With HSE, we obtain for the hexagonal Sn₃In (0001) surface (space group P6₃/mmc, #194) (8.2 Å thick film) (remark: doubtful: it includes the strain energy of another functional's geometry) an E_surf of 0.40 J/m^2.